DFT results

Within r²SCAN+rVV10, single Mn atom on free-standing monolayer 1H-WS$_2$ with a V_WS6 vacancy complex (one W and its six S neighbours missing) (remark: this method missed its lab check; the empty opening is metastable) is found to have a binding energy at the most stable site, relative to the free atom (positive = bound) of 5.85 eV, an energy at the most stable site relative to bulk Mn of -2.40 eV and an energy at the global minimum site vs. adatom on the pristine sheet of -5.23 eV.

A lithium-on-zinc substitution paired with interstitial hydrogen in InGaZnO$_4$ [#10] (Ga and Zn ordered in rows, charge +1, spin 1/2, about C1 symmetry, nucleus: O with 2 Ga at 1.97 to 1.98 Å and 1 Li at 2.01 Å, with the most spin) was studied in r²SCAN on HSE06 geometries, where its ¹⁷O quadrupole coupling constant equals -7.22 MHz and its spin density integrated over the atom's Voronoi cell equals 0.573 electrons.

Within optB86b-vdW on r²SCAN geometries, solute Na atoms in HfN [#225] (rich limits from the elemental reference phases or the onset of spontaneous vacancy formation, neglecting secondary compound phases) (remark: the same calculation in r2SCAN missed its lab check) is found to have a Q (V_Hf mechanism, equilibrium, Hf-rich, from the most stable site) of 5.83 eV and an activation energy for Hf-vacancy-mediated diffusion at equilibrium under N-rich conditions, referenced to the most stable site of 4.18 eV.

A calcium-on-molybdenum substitution in 2H-MoS$_2$ [#194] was studied in hybrid DFT (HSE06) (remark: the carriers may be the host's own), where its (−1/−2) double acceptor level above the valence band equals 0.79 eV and its (−1/−2) double acceptor level below the conduction band equals 0.66 eV.

the Se + Nb system (two neutral atoms in free space) (lowest state found, impact parameter b = 0, vs. E$_{cm}$) was studied in scalar-relativistic MP2 (remark: not checked against measurements), where its distance of closest approach at 1 eV equals 1.744 Å, its distance of closest approach at 3 eV equals 1.693 Å, its distance of closest approach at 10 eV equals 1.572 Å, its distance of closest approach at 30 eV equals 1.386 Å, its distance of closest approach at 300 eV equals 0.866 Å and its distance of closest approach at 1000 eV equals 0.624 Å.

Within r²SCAN+SOC + Boltzmann transport with a constant mean free path, Zr9Pt11 [I4/m] (r2SCAN structure) (remark: not checked against measurements) is found to have an orbital contribution to the transverse MR ratio (3-axis avg., B·λ = 100 T·nm) of 3.2 %, an orbital contribution to the transverse MR ratio (3-axis avg., B·λ = 1000 T·nm) of 84 %, a three-axis-averaged longitudinal orbital magnetoresistance at Bλ = 100 T·nm of 1.5 % and a three-axis-averaged longitudinal orbital magnetoresistance at Bλ = 1000 T·nm of 30 %.

the gas-phase ion-pair dissociation e⁻ + ScOF → ScF⁺ + O⁻ + e⁻ was studied in ωB97M-V//ωB97X-D3(BJ) (remark: not checked against measurements; unsure, as CCSD(T) disagrees), where its thermodynamic threshold energy at 0 K equals 11.56 eV.

the transition state of the gas-phase insertion Pt(CH3)2(cod) + SiF2 → Pt(SiF2CH3)(CH3)(cod) (singlet path; cod: 1,5-cyclooctadiene) was studied in ωB97X-D3(BJ), where its magnitude of ν$_{imag}$ equals 224 cm-1 and its total Hirshfeld charge of the reactant 1 fragment equals 0.11 e.

Within ωB97M-V/C-PCM//B3LYP-D4, the aqueous cleavage of the Si-O bond of SiF3-OGe(OH)3 (a cluster model of SiGe's oxide) by water (helped by H3PO4) (plus 3 explicit H2O, etchant conc. 1 M, proceeding associatively) (remark: this method missed its lab check; the change with temperature is unreliable) is found to have a per-bond log10 TST rate (rate in s⁻¹) for 1 M etchant at T = 80 °C of 3.5 and a per-bond log10 TST rate (rate in s⁻¹) for 1 M etchant at T = 160 °C of 2.9.

CHCHC(C)O(a) → CCHC(C)O(a) + H(a) on the Ru(10-15) facet was studied in harmonic transition-state theory on r²SCAN+rVV10//rev-vdW-DF2 (remark: the same calculation in rev-vdW-DF2 missed its lab check on barriers), where its log10 of the forward rate constant in s⁻¹ at 200 °C equals 10.7, its log10 of the forward rate constant in s⁻¹ at 300 °C equals 11.2, its log10 of the forward rate constant in s⁻¹ at 400 °C equals 11.5 and its log10 of the reverse reaction rate per site in s⁻¹ at unit coverages and 300 °C equals 6.5.

Within ωB97M-V/SMD//B3LYP-D4, the second transition state in the aqueous cleavage of the Si-O bond of Si(OH)-O at a corner of the prism Si6O9, on the edge between its two triangles, whose other corners bear H (a cluster model of SiO2) by OH⁻ (3 further explicit waters, etchant at 1 mol/L, associative path; at this point: Si-O breaks) is found to have a Si-O Wiberg bond order (bond to the leaving group) of 0.22, an IAO partial charge of the central Si of 1.89 e and a leaving-oxygen IAO charge of -1.05 e.

Reacted SiMe3Cl (split into C3H9Si (on O) and Cl (on Zn)) on hydroxylated wurtzite ZnO(0001) with a bridging OH density of 5.6 × 10¹⁴ cm⁻² (θ = 0.92 nm⁻²) was studied in r²SCAN on r²SCAN+rVV10 geometries (remark: the slab has an unscreened polarization field; other products may be lower), where its ΔE$_{vac}$ relative to the adsorbate-free surface equals 1.34 eV.